First-principles data

r2SCAN + spin-orbit coupling gives chalcopyrite copper gallium sulfide [No. 122] a r2SCAN gap with the coupling of 1.24 eV. As measured, CuGaS2 (I-42d) has a band gap of 2.38 eV (chalcopyrite, 298 K).

r2SCAN + spin-orbit coupling predicts that Sr3SbI3 [No. 221] has a conduction spin splitting coefficient α of 0.00 eV Å.

r2SCAN+rVV10 predicts that La3ScSe4 [Cmmm] has an interband ε2 (3 eV) of 1.8 and an interband ε2 (5 eV) of 6.7.

r2SCAN+U gives CuNiF6 [No. 148] a gap slope with pressure of -7.3 meV/GPa, a theoretical gap slope with log volume of 0.30 eV, a theoretical least direct gap slope with log volume of 0.30 eV, a log moment slope with log volume of -0.17 and a hydrostatic bulk modulus of 40.8 GPa.